Calculated properties

compound	space group	system	theory	result
AsCuIn2Se2	I-4m2, #119	-	HSE06	calculated VBM–CBM gap 0.48 eV
Ti2Pd2GaBi	I-42d	neutral Ti-on-Pd antisite, 24-atom cell, from the pure elements	GGA-PBEsol	E_f 3.35 eV
beta-BiO4Ta	-	-	HSE06	enthalpy of formation -2.25 eV per atom
O7Sr2V2	C2/m, #12	(110) facet, 11.8 Å film	LDA+U	ionization energy 6.08 eV